DFT results

Within r2SCAN, Mn2CoZn(210) surface (No. 136) is found to have an electron work function of 3.93 eV.
Within r2SCAN, W2OsC (R-3m) is found to have a volume per atom of 13.0 Å³/atom.
PdIn2Se4 (No. 87) was studied in r²SCAN+rVV10, where its volume per atom equals 26.0 Å³/atom.
CuGaAl2O5 (No. 31) was studied in r2SCAN, where its enthalpy of formation equals -2.46 eV/atom.
Within r2SCAN, Ca2Ga(CN2)2N (No. 31) is found to have a mass per unit volume of 3.08 g/cm³, an energy above the convex hull of competing phases of 115 meV atom⁻¹ and an atomisation energy per atom of 5.45 eV/atom.
Within r2SCAN, Lu2NiIn2Sn4 (No. 65) is found to have a bulk modulus B of 70 GPa.
Within r2SCAN, FeCo3Ni3B3 (No. 186) is found to have a mass per unit volume of 8.08 g/cm³, an energy above the convex hull of competing phases of 76 meV atom⁻¹, an atomisation energy per atom of 5.32 eV/atom and an electronic DOS g(E_F) of 0.46 per eV per atom.
Ba3P2F4 (No. 13) was studied in r2SCAN, where its net magnetization equals 0.00 Bohr magnetons per atom.
Ca3NbO5 (No. 12) was studied in HSE06, where its enthalpy of formation equals -2.92 eV/atom.
GeMoSe5 (No. 4) was studied in r²SCAN+rVV10, where its net magnetization equals 0.00 Bohr magnetons per atom.
Zr4NiSi4 (C2/m) was studied in r2SCAN, where its bulk modulus B equals 157 GPa.
Within HSE06, AgSnF6 (P-1) is found to have a computed band gap of 2.88 eV.
Within r²SCAN+rVV10, Au2VSb (No. 2) is found to have a volume per atom of 19.2 Å³/atom.
Hg3As4O12Cl2(0001) surface (No. 148) was studied in r²SCAN+rVV10, where its IP equals 8.48 eV.
Within r2SCAN, MgNb2N4 (No. 91) is found to have a mass per unit volume of 5.35 g/cm³, an energy above the convex hull of competing phases of 175 meV atom⁻¹ and an atomisation energy per atom of 5.83 eV/atom.
Within r²SCAN+rVV10, NiHf2GeTe5 (No. 166) is found to have a net magnetization of 0.00 Bohr magnetons per atom.
Ta6Co7 (No. 166) was studied in r2SCAN, where its enthalpy of formation equals -0.13 eV/atom.
Within r²SCAN+rVV10, SnSF2 (No. 119) is found to have an enthalpy of formation of -1.76 eV/atom.
FeCo3 (No. 123) was studied in r2SCAN, where its computed band gap equals 0.00 eV.
Y2SnBi (Cmcm) was studied in the RPA on formation and cohesion (on r²SCAN's orbitals) (remark: from white Sn), where its E_f (RPA) equals -0.98 eV/atom.
Within r2SCAN, HfPdGe (P-62m) is found to have a mass per unit volume of 11.75 g/cm³, an energy above the convex hull of competing phases of 37 meV atom⁻¹, an atomisation energy per atom of 5.60 eV/atom and an electronic DOS g(E_F) of 0.24 per eV per atom.
Within r2SCAN, the (331) surface of Co7NiSi16 (Fm-3m) (no spin) is found to have a surface energy of 1.89 J m-2.
V5Fe10Ga4Si (I4/m) (double counting: fixed, bands: pbesol, kelvin: 600) was studied in PBEsol+DMFT at 600 K with a fixed double counting, paramagnetic, where its gap in the paramagnetic DMFT spectral function equals 0.0 eV, its m*/m_band (DMFT) equals 1.53, its DMFT Sommerfeld coefficient per mole of formula units equals 50.0 mJ/(mol K²), its maximum persistent local magnetic moment along one axis in the paramagnetic state (DMFT) equals 0.28 μB and its maximum DMFT instantaneous local moment √⟨m_z²⟩ equals 1.74 μB.
Within r²SCAN+DMFT at 600 K with a fixed double counting, L12 Co3Pt (double counting: fixed, bands: r2scan, kelvin: 600) is found to have a magnetic-ion contribution to the states at the poorer edge of the DMFT gap (0 if there is no gap or a wide band sets it) of 0.00 %.
ZnH2 (I-42d) was studied in r2SCAN, where its mass per unit volume equals 3.12 g/cm³ and its atomisation energy per atom equals 1.98 eV/atom.
Sb2F7 (No. 11) was studied in r²SCAN+rVV10, where its enthalpy of formation equals -2.52 eV/atom.
PbCd3O2(OH)4F2 (No. 10) was studied in derived from G₀W₀@HSE06, where its G0W0 correction to the HSE06 band gap equals 1.16 eV.
Within PET-OMat, harmonic, on a structure that the potential relaxed and DFT didn't, BaTiO (No. 63) is found to have a MLIP-predicted lowest ω_opt(Γ) (< 0 if imaginary) of -198 cm^-1, a maximum phonon frequency at Γ from a machine-learned interatomic potential (no NAC) of 540 cm^-1, a MLIP-predicted frequency of the softest cell-doubling mode (negative for an unstable mode) of -198 cm^-1, a MLIP minimum phonon frequency ω_min (negative if imaginary, otherwise 0) of -198 cm^-1 and a phonon ω_max (MLIP) of 584 cm^-1.
Nb5S2 (No. 139) was studied in r²SCAN+rVV10, where its bulk modulus B equals 111 GPa.
LiCoBr2F (C2/m) was studied in r²SCAN+U, where its volume per atom equals 19.4 Å³/atom.
Within r2SCAN, CuGaO (No. 12) is found to have a mass per unit volume of 6.99 g/cm³, an energy above the convex hull of competing phases of 203 meV atom⁻¹, an atomisation energy per atom of 4.19 eV/atom and an electronic DOS g(E_F) of 0.16 per eV per atom.
Within r2SCAN, La15Ni8O32 (No. 8) is found to have a G-modulus of 71 GPa and an E of 183 GPa.